Computed values

DD-PBE0 on HSE06 geometries run on hexagonal BN, complex formed by a B monovacancy and H in an interstitial position (V_B–H_i), at the measured lattice, charge 0, spin 1, about C2v symmetry, nucleus: B with 3 N at 1.44 to 1.45 Å, 3.7 Å from the atom with the most spin, mean of 2 alike finished: isotropic ¹¹B hyperfine coupling a = 4.65 MHz, axial ¹¹B hyperfine coupling b (A∥ = a + 2b) = 0.78 MHz, quadrupole coupling eQVzz/h of ¹¹B = 3.72 MHz, net spin on the atom (in its Voronoi cell) = 0.008 electrons
PBEsol on HSE06 geometries run on Si2N2O (space group Cmc21), complex formed by substitutional B on the Si site and H in an interstitial position (B_Si–H_i), charge -1, spin 1/2, about C1 symmetry, nucleus: B with 1 O at 1.48 Å and 3 N at 1.59 to 1.61 Å, part of the defect, 2.97 Å from the atom with the most spin (remark: this charge is never the stable one) finished: isotropic ¹¹B hyperfine coupling a = -0.33 MHz, axial ¹¹B hyperfine coupling b (A∥ = a + 2b) = 0.84 MHz, quadrupole coupling eQVzz/h of ¹¹B = 0.26 MHz, net spin on the atom (in its Voronoi cell) = 0.001 electrons
PBEsol on HSE06 geometries run on 4H-SiC (space group P63mc), B on Si's site next to interstitial H, 4H polytype, charge -1, spin 1/2, on the hexagonal site of Si, about C3v symmetry, nucleus: B with 3 C at 1.66 to 1.67 Å and 1 H at 1.71 Å, part of the defect and with the most spin finished: isotropic ¹¹B hyperfine coupling a = 39.1 MHz, axial ¹¹B hyperfine coupling b (A∥ = a + 2b) = 19.2 MHz, quadrupole coupling eQVzz/h of ¹¹B = 1.81 MHz, net spin on the atom (in its Voronoi cell) = 0.263 electrons
HSE06 run on α-quartz SiO2, complex formed by substitutional B on the Si site and substitutional N on the O site (B_Si–N_O), charge -1, spin 1/2, about C1 symmetry, nucleus: B with 3 O at 1.47 Å and 1 N at 1.53 Å, part of the defect, 1.53 Å from the atom with the most spin (remark: in a test radical the isotropic part was over 25% off the all-electron value) finished: isotropic ¹¹B hyperfine coupling a = -22.2 MHz, axial ¹¹B hyperfine coupling b (A∥ = a + 2b) = 2.93 MHz
HSE06 run on diamond cubic Si (space group Fd-3m), complex formed by B on a lattice site and Ga on a lattice site (B_Si–Ga_Si), charge -1, spin 1/2, about C3v symmetry, nucleus: B with 3 Si at 2.05 Å and 1 Ga at 2.32 Å, part of the defect and with the most spin (remark: probably depends on the cell's size; in a test radical the isotropic part was over 25% off the all-electron value) finished: isotropic ¹¹B hyperfine coupling a = 17.9 MHz, axial ¹¹B hyperfine coupling b (A∥ = a + 2b) = 14.3 MHz
HSE06 run on β-Si3N4, complex formed by substitutional B on the Si site and substitutional B on the Si site (B_Si–B_Si), charge -1, spin 1/2, about Cs symmetry, nucleus: B with 4 N at 1.59 to 1.71 Å, part of the defect, 1.71 Å from the atom with the most spin (remark: in a test radical the isotropic part was over 25% off the all-electron value) finished: isotropic ¹¹B hyperfine coupling a = -18.1 MHz, axial ¹¹B hyperfine coupling b (A∥ = a + 2b) = 1.93 MHz